Computed values

- tetragonal Na2ZrCl6 (I4/m): r²SCAN (remark: doubtful) mh* (harmonic average over directions) 2.368 m_e
- tetragonal LiHg2GaTe4 (I-42m): mBJ mh* (harmonic average over directions) 0.271 m_e
- trigonal SrZnO2 (P3121): r²SCAN+D3(BJ) mh* (harmonic average over directions) 2.519 m_e, highest Γ-point phonon frequency of the simulation cell 651.7 cm-1
- monoclinic RbSnInBr2Cl4 (C2): GGA-PBEsol mh* (harmonic average over directions) 3.247 m_e, highest Γ-point phonon frequency of the simulation cell 238.5 cm-1
- triclinic ScZn2SbS3O3 (P1): GGA-PBEsol mh* (harmonic average over directions) 1.294 m_e, VRH shear modulus G 38.16 GPa, Young's modulus (Voigt–Reuss–Hill average) 101.3 GPa, highest Γ-point phonon frequency of the simulation cell 566.9 cm-1, Poisson's ratio (Hill) 0.327, vL (polycrystal) 5.588 km s⁻¹
- rhombohedral ordered Hf0.25Zr0.75Cl2 (R3m): r²SCAN+D3(BJ) mh* (harmonic average over directions) 0.638 m_e, highest Γ-point phonon frequency of the simulation cell 340.0 cm-1, ZrCl2–HfCl2 mixing energy (R3m endmembers as reference) -0.184 meV atom⁻¹
- tetragonal HgPbS2 (P-4m2): DFT-LDA (remark: doubtful) mh* (harmonic average over directions) 0.903 m_e
- tetragonal AgCuCdGeS4 (I-4): GGA-PBEsol mh* (harmonic average over directions) 0.196 m_e, VRH shear modulus G 22.98 GPa, Young's modulus (Voigt–Reuss–Hill average) 62.42 GPa, C11 94.51 GPa, C12 66.83 GPa, C13 62.89 GPa
- hexagonal Ba3B2Sn3O12 (P-62m): r²SCAN (remark: doubtful) mh* (harmonic average over directions) 2.293 m_e
- monoclinic ordered Mg0.25Cd0.25Zn0.5Te0.5Se0.5 (C2): GGA-PBEsol (remark: doubtful: the cell isn't fully relaxed) mh* (harmonic average over directions) 0.224 m_e
- KTiO3 (C2/m): vdW-DF-cx (remark: doubtful) mh* (harmonic average over directions) 3.468 m_e
- ScGaN2 (R-3m): SCAN mh* (harmonic average over directions) 0.650 m_e
- monoclinic ordered Hf0.5Ti0.5NBr (P2/m): rVV10 mh* (harmonic average over directions) 0.974 m_e, VRH shear modulus G 22.48 GPa, Young's modulus (Voigt–Reuss–Hill average) 59.51 GPa, highest Γ-point phonon frequency of the simulation cell 677.3 cm-1, TiNBr–HfNBr mixing energy (R-3m endmembers as reference) 14.09 meV atom⁻¹, Poisson's ratio (Hill) 0.324
- orthorhombic Cd6STe5 (C222): GGA-PBEsol mh* (harmonic average over directions) 0.148 m_e, VRH shear modulus G 14.47 GPa, Young's modulus (Voigt–Reuss–Hill average) 39.10 GPa, Poisson's ratio (Hill) 0.351, vL (polycrystal) 3.316 km s⁻¹
- monoclinic Cs2PuBrCl5 (Cm): GGA-PBEsol (remark: doubtful) mh* (harmonic average over directions) 5.227 m_e
- trigonal InGa5P5As (P3m1): r²SCAN mh* (harmonic average over directions) 0.267 m_e
- tetragonal Ag2CuPS4 (I-4): GGA-PBEsol mh* (harmonic average over directions) 0.808 m_e, VRH shear modulus G 16.00 GPa, Young's modulus (Voigt–Reuss–Hill average) 44.85 GPa, C11 97.83 GPa, C12 71.11 GPa
- monoclinic HfPt3S3Se5 (Pm): r²SCAN+D3(BJ) mh* (harmonic average over directions) 0.722 m_e
- monoclinic Mg3Zn3S2TeSe3 (Cm): HSE (remark: doubtful) mh* (harmonic average over directions) 0.567 m_e
- rhombohedral ordered Mg0.5Cd0.25Zn0.25Se (R3m): r²SCAN mh* (harmonic average over directions) 0.460 m_e
- orthorhombic Ag2ZnSiS2Se2 (Fmm2): GGA-PBEsol mh* (harmonic average over directions) 0.631 m_e, VRH shear modulus G 20.17 GPa, Young's modulus (Voigt–Reuss–Hill average) 54.97 GPa, Poisson's ratio (Hill) 0.363, vL (polycrystal) 4.301 km s⁻¹
- trigonal Ti2GeO6 (P-31m): r²SCAN mh* (harmonic average over directions) 1.004 m_e
- rhombohedral ordered In0.4Ga0.4Al0.2N (R3m): GGA-PBEsol mh* (harmonic average over directions) 0.276 m_e
- monoclinic Na2AgTiF7 (Cm): GGA-PBEsol (remark: doubtful) mh* (harmonic average over directions) 9.238 m_e
- tetragonal Cs2CaCl2I2 (I4/mmm): GGA-PBEsol (remark: doubtful) mh* (harmonic average over directions) 1.122 m_e
- triclinic Ba2Sr4Ni2SO7 (P-1): GGA-PBEsol (remark: doubtful) mh* (harmonic average over directions) 4.347 m_e
- tetragonal ordered Hf0.5Zr0.5RhAs (P-4m2): r²SCAN+rVV10 mh* (harmonic average over directions) 0.303 m_e
- tetragonal ordered LiMgSb0.5P0.5 (P4mm): r²SCAN (remark: doubtful) mh* (harmonic average over directions) 0.370 m_e
- rhombohedral ordered Cd0.4Zn0.6S0.2Se0.8 (R3m): DFT-LDA mh* (harmonic average over directions) 0.208 m_e
- tetragonal MgAg2SiSe4 (I-42m): HISS mh* (harmonic average over directions) 0.823 m_e, VRH shear modulus G 17.20 GPa, Young's modulus (Voigt–Reuss–Hill average) 46.64 GPa, C11 69.15 GPa, C12 47.58 GPa, C13 45.25 GPa
- orthorhombic ordered CsLaZn0.5Cd0.5Te3 (Amm2): DFT-LDA mh* (harmonic average over directions) 0.455 m_e
- orthorhombic ordered AlP0.75As0.25 (Amm2): WC mh* (harmonic average over directions) 0.319 m_e